First-principles data

Formula  Space group  Case  Method  Remark  Result  expt.
BaNa2S2  No. 164  constrained to the BaAg2S2 lattice  DFT (PBEsol)  doubtful  directionally averaged hole effective mass (harmonic mean) 0.854 mₑ  -
WSeS (tungsten sulfoselenide)  No. 164  ε = +2.4% along [1-100], all other strain components zero  PBE+D3(BJ)  -  directionally averaged hole effective mass (harmonic mean) 0.708 mₑ; ΔE vs. the undeformed cell 7.037 meV per atom; σ (uniaxial, tension positive) 5.042 GPa  -
BaSrTi2O6 (BST50)  No. 123  -  DFT (PBE)  doubtful  directionally averaged hole effective mass (harmonic mean) 1.176 mₑ  -
Ba2ZrSnO6  P4/mmm  -  DFT (PBE)  doubtful  directionally averaged hole effective mass (harmonic mean) 1.398 mₑ  -
ordered Sn0.5Ge0.5C  No. 8  biaxial ε∥ = -0.5%, (001) plane  rev-vdW-DF2  -  directionally averaged hole effective mass (harmonic mean) 0.397 mₑ  -
Ba3SrTa2O9  No. 194  biaxial ε∥ = -2.4%, (10-10) plane  optB88-vdW  -  directionally averaged hole effective mass (harmonic mean) 2.552 mₑ  -
KNaZn2F6  Fm-3m  +1.5% uniaxial strain along [001]  LAK  doubtful  directionally averaged hole effective mass (harmonic mean) 1.156 mₑ  -
Rb2PbO3  No. 63  -  r2SCAN meta-GGA  doubtful  directionally averaged hole effective mass (harmonic mean) 2.633 mₑ  -
ordered PbSe0.125Te0.875  No. 12  -0.8% [010] uniaxial strain  DFT (PBE)  -  directionally averaged hole effective mass (harmonic mean) 0.130 mₑ; ΔE vs. the undeformed cell 0.328 meV per atom; σ (uniaxial, tension positive) -0.371 GPa  -
ordered Ge0.5Si0.5O2  No. 4  biaxial ε∥ = +1.5%, (001) plane  GLLB-SC  doubtful  directionally averaged hole effective mass (harmonic mean) 2.666 mₑ  -
SbSBr (antimony sulfobromide)  No. 62  biaxial ε∥ = -1.2%, (100) plane  PBE+D3(BJ)  -  directionally averaged hole effective mass (harmonic mean) 0.653 mₑ; ΔE vs. the undeformed cell 1.438 meV per atom; avg. in-plane stress (+ = tension) -0.714 GPa  -
Sr2TiSnO6  No. 87  biaxial ε∥ = +2.4%, (001) plane  optB88-vdW  doubtful  directionally averaged hole effective mass (harmonic mean) 1.711 mₑ  -
Ga2InBN4  No. 6  -  vdW-DF  doubtful  directionally averaged hole effective mass (harmonic mean) 0.497 mₑ  -
Pb2ZrTiO6  Pmm2  started as Pmm2  PBEsol+U  doubtful  directionally averaged hole effective mass (harmonic mean) 0.524 mₑ  -
Li6SbBi  No. 166  biaxial ε∥ = +0.5%, (0001) plane  r2SCAN meta-GGA  -  directionally averaged hole effective mass (harmonic mean) 0.253 mₑ; ΔE vs. the undeformed cell 0.294 meV per atom; avg. in-plane stress (+ = tension) 0.551 GPa  -
Ba2BiTaO6  No. 25  -  DFT (PBE)  doubtful  directionally averaged hole effective mass (harmonic mean) 1.109 mₑ  -
ordered GaSe0.25S0.75  No. 156  -  DFT (PBEsol)  -  directionally averaged hole effective mass (harmonic mean) 0.342 mₑ  -
PbSi5N8  Pm  -  DFT (PBE)  doubtful  directionally averaged hole effective mass (harmonic mean) 1.982 mₑ  -
ordered In0.25Ga0.75As  No. 160  constrained to the InGa3P4 lattice  DFT (PBE)  -  directionally averaged hole effective mass (harmonic mean) 0.108 mₑ  -
AgAsNF  No. 160  -  PW91  -  directionally averaged hole effective mass (harmonic mean) 0.928 mₑ  -
ordered AlP0.5As0.5  No. 6  -  DFT (PBEsol)  -  directionally averaged hole effective mass (harmonic mean) 0.286 mₑ; arithmetic mean of the Voigt and Reuss shear moduli 42.53 GPa; E_VRH 108.2 GPa; Poisson's ratio (Hill) 0.272; calculated Vickers hardness (empirical relation) 6.421 GPa  -
CdZnNb2S7  No. 5  biaxial ε∥ = -0.75%, (001) plane  DFT (PBEsol)  -  directionally averaged hole effective mass (harmonic mean) 0.474 mₑ; ΔE vs. the undeformed cell 0.549 meV per atom; avg. in-plane stress (+ = tension) -0.349 GPa  -
ZrNBr  Pmmn  +1.6% biaxial strain in the (001) plane  r2SCAN+D3(BJ)  doubtful  directionally averaged hole effective mass (harmonic mean) 0.692 mₑ; ΔE vs. the undeformed cell 6.609 meV per atom  -
pseudobrookite-type magnesium dititanate  -  (100) plane strained biaxially by +2%, remaining dimensions unchanged  DFT (PBE)  doubtful  directionally averaged hole effective mass (harmonic mean) 1.141 mₑ  -
SrYGaO4  No. 107  16 GPa  DFT (PBE)  -  directionally averaged hole effective mass (harmonic mean) 1.043 mₑ  -
ordered InSe0.5S0.5  No. 187  -  PBE+D3(BJ)  -  directionally averaged hole effective mass (harmonic mean) 0.165 mₑ; arithmetic mean of the Voigt and Reuss shear moduli 16.09 GPa; E_VRH 40.62 GPa; elastic constant C11 69.31 GPa; elastic constant C12 24.18 GPa  -
YTaO4 (yttrium tantalate)  No. 115  -  mBJ  -  directionally averaged hole effective mass (harmonic mean) 1.540 mₑ  -
NaYGe2O6  No. 123  8 GPa  DFT (PBEsol)  doubtful  directionally averaged hole effective mass (harmonic mean) 1.953 mₑ  -
Bi2Te2Se  -  two-dimensional structure, under an in-plane biaxial strain of +2%  DFT (PBE)  -  directionally averaged hole effective mass (harmonic mean) 0.567 mₑ; ΔE vs. the undeformed cell 5.444 meV per atom; average in-plane stress σ2D (+ tensile, − compressive) 1.299 N/m  -
InAl5N6  P3m1  -  RPBE  -  directionally averaged hole effective mass (harmonic mean) 0.773 mₑ  -
CdTe (cadmium telluride)  -  -  DFT (PBE)  -  directionally averaged hole effective mass (harmonic mean) 0.144 mₑ  hole mass 0.63 m_e
B1 thallium chloride  -  -  DFT (PBEsol)  -  directionally averaged hole effective mass (harmonic mean) 0.406 mₑ  TlCl (Pm-3m): hole mass 0.98 m_e (along perpendicular to [100], polaron mass, X point, perpendicular to 100, cyclotron resonance)